Compound	Space group	Case	Functional	Remark	Result
wurtzite AlN	-	Hf_Al-V_Al, charge 0, spin 1, about Cs symmetry, nucleus: N with 4 Al at 1.89 to 1.90 Å, 2.89 Å from the atom with the most spin, mean of 2 alike	DD-PBE0 on HSE06 geometries	-	¹⁴N isotropic hyperfine coupling constant 1.82 MHz; dipolar hyperfine coupling T of ¹⁴N (A∥ = A_iso + 2T) 0.98 MHz; ¹⁴N nuclear quadrupole coupling constant -0.06 MHz; Voronoi spin population of the atom 0.033 electrons
h-BN	P63/mmc	B on N's site next to N on B's site, at the measured lattice, charge -1, spin 1/2, about C1 symmetry, nucleus: N with 2 B at 1.38 to 1.45 Å and 1 N at 1.42 Å, part of the defect, 2.61 Å from the atom with the most spin	r2SCAN on HSE06 geometries	this charge is never the stable one; in a test radical the isotropic part was over 25% off the all-electron value	¹⁴N isotropic hyperfine coupling constant 1.90 MHz; dipolar hyperfine coupling T of ¹⁴N (A∥ = A_iso + 2T) 2.16 MHz
wurtzite GaN	-	N_Ga, charge -2, spin 1, about C1 symmetry, nucleus: N with 1 N at 1.27 Å and 2 Ga at 1.91 to 1.92 Å, 1.27 Å from the atom with the most spin	PBEsol on HSE06 geometries	the state is in doubt; the ground state is unsure	¹⁴N isotropic hyperfine coupling constant 5.37 MHz; dipolar hyperfine coupling T of ¹⁴N (A∥ = A_iso + 2T) 7.77 MHz; ¹⁴N nuclear quadrupole coupling constant -1.64 MHz; Voronoi spin population of the atom 0.530 electrons